{"formula": "Ni2H", "sg": "Pn-3m", "xc": "DFT-r2SCAN", "largest atom-resolved magnetic moment [Bohr magnetons]": 0.51, "magnetization [T]": 0.48, "spin polarization ratio at the Fermi energy (absolute value) [%]": 90, "energy advantage of parallel spin alignment over the best alternative arrangement [meV per magnetic atom]": 5}
{"formula": "Mn2Fe2N", "sg": "P4/mmm", "xc": "DFT-r2SCAN", "largest atom-resolved magnetic moment [Bohr magnetons]": 3.08, "magnetization [T]": 2.46, "spin polarization ratio at the Fermi energy (absolute value) [%]": 40, "energy advantage of parallel spin alignment over the best alternative arrangement [meV per magnetic atom]": 57}